Calculated properties

* Mg2Pb2SnS5 [R3m], at 4 GPa: DFT-PBEsol (remark: without LO-TO splitting) highest zone-center phonon 332 cm-1
* PdSn4 [Ccce], on the lattice of AuSn4: DFT-PBEsol (remark: without LO-TO splitting) highest zone-center phonon 147 cm-1
* AgAuS [P21/m]: rVV10 (remark: without LO-TO splitting) highest zone-center phonon 292 cm-1
* AlIrZn$_2$ [I-4m2, tetragonal]: DFT-PBEsol (remark: without LO-TO splitting) highest zone-center phonon 299 cm-1
* ordered GaTe$_{0.5}$Se$_{0.5}$ [P-6m2, hexagonal]: HSE06+D3 (remark: without LO-TO splitting) highest zone-center phonon 300 cm-1
* Ba3SrAg4S6 [Cm]: PET-OMAD-S (machine-learned potential) (remark: without LO-TO splitting) highest zone-center phonon 265 cm-1
* In2MnCdF6 [Fm-3m], using the In2MnZnF6 cell parameters: DFT-PBEsol (remark: without LO-TO splitting) highest zone-center phonon 521 cm-1
* NbPt [P4/mmm]: DFT-PBEsol (remark: without LO-TO splitting) highest zone-center phonon 193 cm-1
* ordered Ga$_{0.75}$Al$_{0.25}$P$_{0.25}$As$_{0.75}$ [Pmm2, orthorhombic], under uniaxial strain of -1.5% in the [010] direction: DFT-PBEsol (remark: without LO-TO splitting) highest zone-center phonon 413 cm-1
* Li2InI3 [P-4m2], at 4 GPa: DFT-PBEsol (remark: without LO-TO splitting) highest zone-center phonon 437 cm-1
* CdPb2As2 [R-3m]: r2SCAN+rVV10 (remark: without LO-TO splitting) highest zone-center phonon 168 cm-1
* Ti2Sn3S7Se3 [P3m1], +0.75% uniaxial strain along [11-20]: r2SCAN+D3(BJ) (remark: doubtful; without LO-TO splitting) highest zone-center phonon 370 cm-1
* BeHg$_4$Se$_5$ [I-4, tetragonal], biaxially strained by +2% in the (001) plane, cell otherwise fixed: PET-OMAD-S (machine-learned potential) (remark: without LO-TO splitting) highest zone-center phonon 411 cm-1
* Mn$_2$NiPt$_9$ [P-3m1, trigonal], +0.8% (0001) biaxial strain: DFT-PBEsol (remark: without LO-TO splitting) highest zone-center phonon 217 cm-1
* BaTiN2 [I-42d], at a pressure of 5 GPa: DFT-PBEsol (remark: without LO-TO splitting) highest zone-center phonon 865 cm-1
* Al$_3$B$_2$As$_5$ [Imm2, orthorhombic]: PET-OMat-S (machine-learned potential) (remark: without LO-TO splitting) highest zone-center phonon 588 cm-1